DFT results

D022 Ni3V by RPBE (remark: not checked against measurements) → squared Drude plasma frequency (ħω_p)² along a 13.5 eV², cc component of the squared intraband plasma frequency, (ħω_p,cc)² 13.2 eV²
NbRh3 (P6_3/mmc) by RPBE (remark: not checked against measurements) → squared Drude plasma frequency (ħω_p)² along a 25.0 eV², cc component of the squared intraband plasma frequency, (ħω_p,cc)² 28.3 eV²